Calculated properties

| Crystal | System | Method | Remark | Energy gain on capture of a free S atom (positive if bound) without change of the charge state 0 [eV] | Sulfur binding energy (positive when bound, relative to the free atom) for E_F at the bottom of the conduction band of amorphous InGaZnO₄ [eV] |
|---|---|---|---|---|---|
| O vacancy with added S near the amorphous SiO₂/amorphous InGaZnO₄ interface (model 2) | 1.2 Å into the amorphous InGaZnO4 from interface 1 | HISS | one site in one model; includes a wider rearrangement of the stack; not checked against measurements | 5.22 | 5.22 |